Simulation summary

Crystal  System  Functional  Remark  Mean initial-state ΔE_B(O 1s) relative to the same atoms with no defect [eV]
amorphous InGaZnO4  11 O atoms (those within 4 Å of the defect) at an O vacancy (charge 0; the missing O was bonded to 1 In and 3 Zn; nearest metals Zn at 1.6 Å, In at 1.7 Å, Zn at 1.8 Å, Zn at 2.8 Å and Zn at 3.3 Å)  r²SCAN  not checked against measurements; a learned potential made the glass; includes a lasting rearrangement of the glass  -0.09